## one Cl atom replacing one O atom in amorphous Ga-Zn oxide (Ga:Zn atomic ratio 5:1), 3-fold O site, pre-defect distances 1.81/1.92 Å to Ga and 2.02 Å to Zn
DFT (r2SCAN) results
remark: a learned potential made the glass; not checked against measurements; one site in one model
Fermi level, counted upwards from the conduction band minimum, at which the ion takes two electrons and parts into a neutral O vacancy and a distant ion (charge +1): 0.10 eV

## Zn2SiO4 in the amorphous state, reaction Zn-O + HF → Zn-F + H-O of one molecule with one Zn-O bond, for one 2.05 Å Zn–O linkage taken as typical, its attacked Zn having 4 bonds to O and its outgoing O having 1 to Si and 2 to Zn, at 104° and 116° to the linkage
r2SCAN+rVV10 results
remark: a learned potential made the glass
change in zero-point energy on forming the prereaction complex from the gas-phase molecule and the empty glass: 0.08 eV

## reaction Cu(dmap)2* → Cu(dmap)* + dmap* on Al-terminated θ-CuAl2(001) precovered with 1.1 dmap per nm², 1.83 nm² cell, dmap: 1-dimethylamino-2-propoxide
rev-vdW-DF2 results
remark: this method missed its lab check on clean surfaces' barriers; the surface itself rearranges; it binds differently on the clean surface; the clean surface's value is doubtful
TS energy shift, covered minus clean surface, gas-referenced: 0.57 eV

## monoclinic HfO2 (-111) surface after fluorination (18.3 × 10¹⁴ F atoms/cm²), C atom (bonded to 4 C) of intact adsorbed dicobalt hexacarbonyl tert-butylacetylene, areal coverage of 0.76 per square nanometer
r2SCAN on r2SCAN+rVV10 geometries results
remark: the surface is metastable, as it has a lower form; a bond of the surface opens; less sure, as electrons probably drifted into a level that the hole pulls down
Q_Bader of C (final state, incl. core-hole charge): -0.99 e
Bader electrons gained by the adsorbate upon core-hole creation (overestimates the charge transfer): 0.04

## cubic Y2O3 [Ia-3], Si on Y's site next to a vacancy of O, charge +2, C1 symmetry, local vibrational mode: the highest of 4
PBEsol at r2SCAN's lattice results
remark: its lab check passed, but had no case like this
harmonic frequency: 763 cm^-1

## [SbOF4(OH)]2− in water, singlet state, octahedral geometry
ωB97M-V/SMD//B3LYP-D4 with no outer waters results
smallest Wiberg bond order among the Sb–F bonds: 0.43
largest Wiberg index of any bond between antimony and fluorine: 0.44
Wiberg index of the antimony–oxo bond: 0.98
bond order between antimony and coordinated OH⁻ from Wiberg analysis: 0.58

## diamond cubic Si [Fd-3m], Au on Si's site next to interstitial Fe, charge 0, spin 3/2, about Cs symmetry, nucleus: Si with 3 Si at 2.34 to 2.39 Å, 1 Au at 2.47 Å and 1 Fe at 2.57 Å, 2.57 Å from the atom with the most spin, mean of 2 alike
DD-PBE0 on HSE06 geometries results
∫(ρ↑ − ρ↓) dV over the atom's Voronoi cell: 0.004 electrons

## α-alumina [R-3c], Ge–Ca defect pair (Ge_{Al}–Ca_{Al}), charge -1, spin 1/2, about C3 symmetry, nucleus: O with 4 Al at 1.82 to 2.00 Å, 4.23 Å from the atom with the most spin, mean of 3 alike
DD-PBE0 on HSE06 geometries results
remark: this charge is never the stable one
¹⁷O isotropic hyperfine coupling constant: -5.71 MHz
uniaxial hyperfine constant b of the oxygen-17 nucleus (A∥ = a + 2b): -0.76 MHz
¹⁷O NQCC: 2.18 MHz
∫(ρ↑ − ρ↓) dV over the atom's Voronoi cell: 0.005 electrons

## TiC(001)/P4mm-PbZr0.5Ti0.5O3(001)/TiC(001) capacitor under short-circuit boundary conditions, 17 cation planes thick, ending in (Zr,Ti)O2, ordered alloy, rock-salt TiC strained to fit the film, abrupt single-domain model, at the interface that the polarization points away from
r2SCAN+rVV10 results
remark: not checked against measurements; the electrode is strained by up to 7.7%
interplanar distance from the film's interfacial cation layer to the nearest electrode plane: 2.46 Å
electrode rumpling (first atomic layer): 0.23 Å
electrode Bader charge (half nearest the interface): 2.01 e/nm²
average Bader charge of the film's outermost O atoms: -1.27 e
max. height of film O above the film's terminating cation layer: 0.37 Å

## the reaction CH3CHCHC* → CH3CCHC* + H* on Ir(100)
rev-vdW-DF2 results
breaking C-H bond distance at the TS: 1.39 Å
magnitude of the TS imaginary frequency with the slab atoms held fixed: 467 cm^-1
net atomic Bader charges summed over the adsorbate in the transition state: -0.35 e
ZPE difference between transition state and initial state: -0.13 eV

## interstitial H in amorphous In-Ga-Sn-Zn oxide (In:Ga:Sn:Zn = 2:1:1:2), 145-atom sample no. 1
HSE06 + transition-state theory with r2SCAN prefactors results
remark: a learned potential made the glass; the activation energy is too high, to judge by measurements on In-Ga-Zn oxides
E_a from an Arrhenius fit of the defect diffusivity over 100–400 °C, charge state +1: 1.34 eV
log10 of the diffusion pre-exponential factor D_0 in cm²/s, charge state +1, 100 to 400 °C: -1.2

## HCOOH on the (0001) face of ruthenium precovered by N,N′-dimethylacetamidinate at 3.1 per nm², 1.59 nm² cell, Me-amd: N,N'-dimethylacetamidinate
rev-vdW-DF2 results
maximum O-C bond length within the adsorbate: 1.33 Å
C-H bond length of the adsorbed species: 1.12 Å
O-H bond length of the adsorbed species: 1.02 Å